Rh/Ir/Ru(0001) at +1.1% strain by RPBE -> d-band centre -1.75 eV, lowest exchange energy with the second layer 0.19 eV, dissolution potential 0.783 V
KSrFe4As4 (space group P4/mmm) by r²SCAN -> volume 20.8 Å³ per atom
Ag3VS4 (space group Pmn21) by r²SCAN -> volume 22.1 Å³ per atom
rhombohedral Ca3O(OH)4 (space group #166) by vdW-DF-cx -> net magnetic moment 0.00 μB per atom